Computed values

Fe5Co7 (P3m1) by DFT-LDA => density of states within about 0.4 eV of the Fermi level 1.666 states/eV per atom, spin polarisation near the Fermi level -0.99 %, largest spin moment on one atom 1.690 μB
Mg₂PdIn (P4/mmm) by GGA-PBEsol => volume 18.2 Å³/atom
Ca₂Mg₁₀Al₃Ga (C2) by GGA-PBEsol => density 2.112 g/cm³, mean distance to the nearest neighbour 2.854 Å, lattice constant a 9.493 Å, lattice constant b 10.74 Å, lattice constant c 8.072 Å, β of the conventional cell 115.1 °
Pb₃SnO₆(112̄0) surface (R3̄), 8.9 Å film by MACE-MPA-0 (machine-learned potential) => surface energy 0.64 J/m2
HfMoN(110) surface (P4/nmm), 9.0 Å film by DFT-LDA (remark: doubtful: it includes the strain energy of another functional's geometry) => surface energy 2.42 J/m2
Pt₅Au₄ (I4/mmm) by r2SCAN+SOC => theoretical band gap 0.00 eV
Rb₂KAs (P6₃/mmc) by HSE => lattice constant a 5.911 Å, lattice constant c 10.90 Å, density 2.870 g/cm³, mean distance to the nearest neighbour 3.516 Å, shortest distance between two atoms 3.413 Å
Au₂Zn₃(100) surface (Fdd2), 9.2 Å film by r²SCAN => surface energy 0.77 J/m2
CaIn₂TiO₆ (R3), neutral In antisite on the Ca site, 40-atom cell, from the pure elements by r2SCAN+D3(BJ) => defect formation energy 4.53 eV
Mg₂AgF₅ (Cmcm), O substitutional on F (site 3 of 3), 1 in 30 by LC-ωPBE => theoretical gap between filled and empty levels 7.152 eV, net spin moment of the cell 1 μB, largest spin moment on one atom 0.450 μB
CuBi, Ge substitutional on Bi (11-fold site) in a sheet, 1 in 16 by HSE => work function 4.02 eV
Cd₄Zn₃SeTe₆ (R3m), Bi substitutional on Te (site 3 of 6), 1 in 18 by GGA-PBEsol (remark: doubtful: the moment doesn't fit the electron count, so bands are partly filled on this k-mesh) => net spin moment of the cell 0.556 μB, largest spin moment on one atom 0.097 μB
Ti₂HfIr₂CoAlGa (I2₁2₁2₁) by r²SCAN => density 11.40 g/cm³, mean distance to the nearest neighbour 2.634 Å, lattice constant a 5.714 Å, lattice constant b 5.715 Å, mean distance from Al to its 13 nearest neighbours 2.800 Å, mean distance from Ga to its 13 nearest neighbours 2.805 Å
In₇P₂As₄Sb (Cm), Ga substitutional on In (site 7 of 7), 1 in 21 by r²SCAN => lattice constant a 7.469 Å, lattice constant b 4.298 Å, lattice constant c 24.83 Å, mean distance from the doped site to its 4 nearest neighbours 2.496 Å, change in volume per atom -1.039 %
ordered GaTe₀.₅S₀.₅, Zn substitutional on Ga (next to 1 Ga and 3 Te) in a sheet, 1 in 18 by GGA-PBEsol (remark: doubtful) => work function 4.86 eV
Tl₂PdClBr₃ (Amm2) by DD-PBE0 => theoretical gap between filled and empty levels 2.534 eV
ZrTi₆Sn₂Si₂ (R3m) by PET-OMAD-S (machine-learned potential) => volume 17.1 Å³/atom
Ir₅ZnAl₄(110) surface (P4/mmm), 8.4 Å film by GAM => work function 4.87 eV
FeAl₆ (Cmcm), Zr substitutional on Al (site 2 of 3), 1 in 24 by r2SCAN+rVV10 => substitution energy -0.32 eV
Mg₂ZrPt₃ (P4/mmm), neutral Pt vacancy defect (next to 4 Mg, 4 Pt and 4 Zr), 24-atom cell, from the pure elements by WC (remark: doubtful: it includes the strain energy of another functional's geometry) => defect formation energy 2.57 eV
Ta4MoS3Se7 (Cm), N substituting for S (site 1 of 3), 1 in 9 by SevenNet-l3i5 (machine-learned potential) (remark: doubtful: it includes the strain energy of another functional's geometry) => substitution energy 1.35 eV
Zr5Ni4Al (P4/m), V substituting for Zr (4-fold site), 1 in 15 by GGA-PBEsol => density of states within about 0.4 eV of the Fermi level 0.846 states/eV per atom, spin polarisation near the Fermi level 2.80 %, net spin moment of the cell 2.035 μB, largest spin moment on one atom 1.913 μB
CaCuPtO4 (Imma), F substituting for O (4-fold site), 1 in 16 by r²SCAN => net spin moment of the cell 3 μB, largest spin moment on one atom 0.564 μB
Y₆RhIn₂ (P6̄2m), neutral Y vacancy defect (13-fold site), 27-atom cell, from the pure elements by GGA-PBEsol => defect formation energy 1.96 eV